DFT results

Crystal  Space group  Case  Method  Remark  Result
additional nickel atom in the amorphous Al3O3N matrix  -  q = +2, ensemble mean over amorphous models, lowest-energy site in each  DFT (r2SCAN)  this method missed its lab check; a learned potential made the glass  distance from Ni to its nearest atom 1.93 Å
Si (elemental silicon)  Fd-3m  Ni dopant on the Si lattice site at the Shockley partial with 90° between its line and Burgers vector, Burgers vector 1/6⟨112⟩, line along ⟨110⟩, glide plane (111), core structure: glide set, with the single-period reconstruction, one defect per 15.4 Å of line  DFT (r2SCAN)  -  distance from Ni to its nearest atom (in the bulk, charge -1) 2.25 Å; Löwdin charge of Ni (in the bulk, charge -1) 0.61 e; Hirshfeld moment of Ni (in the bulk, charge -1) 1.00 μB
one extra Ni atom in organosilicate glass (SiCOH) with a 1:1 methyl:Si ratio  -  q = +1, ensemble mean over amorphous models, lowest-energy site in each  DFT (r2SCAN)  this method missed its lab check; the glass is a bond-switching model  distance from Ni to its nearest atom 1.95 Å